First-principles data

alpha-quartz silicon(IV) oxide in P3221, #154, Cu(i)-Zr(Si), spin-1/2 center with charge +2 and roughly C1 symmetry; PBEsol on HSE06 geometries; spin population summed over all Cu atoms: 0.61 electrons; spin population summed over all O atoms: 0.39 electrons; spin population summed over all Si atoms: 0.01 electrons; spin population summed over all Zr atoms: 0.00 electrons